Simulation summary

crystal  symmetry  case  method  remark  result  measured
ScSbSeTe2  -  neutral Se-on-Sb antisite in a sheet, 35-atom cell, from the pure elements  r²SCAN  -  defect formation enthalpy ΔHf 1.68 eV  -
tetragonal silver indium selenide  -  (110)-oriented surface, 8.8 Å film  LDA  -  EA 4.66 eV  -
ordered Mg0.5Zn0.5Se  P6_3mc  -  MACE-MPA-0 (machine-learned potential)  -  enthalpy of formation -0.98 eV/atom  -
VHfO4  P2_1  neutral O-site vacancy (site 4 of 4), 24-atom cell  PBEsol  -  total magnetic moment per cell 6 Bohr magnetons; maximum atom-resolved spin moment 1.204 Bohr magnetons  -
CrSiTeS2  -  ultrathin sheet  rSCAN  not the ground state  net magnetic moment μ 0.60 μB/atom  -
Ruddlesden-Popper rubidium tetrachlorocadmate  -  -  PET-MAD-S 1.6 (machine-learned potential)  -  volume 31.5 Å³/atom  -
alpha-tin monoxide  -  ultrathin sheet, 3 layers  revPBE+D3(BJ)  -  EA 3.68 eV  SnO (P4/nmm): electron affinity = 3.8 eV (printed film about 4 nm thick, UPS)
ordered TiSi0.5Ge0.5  C2/m  neutral Ge-site vacancy, 28-atom cell, from the pure elements  r2SCAN+rVV10  doubtful: it includes the strain energy of another functional's geometry  defect formation enthalpy ΔHf 1.96 eV  -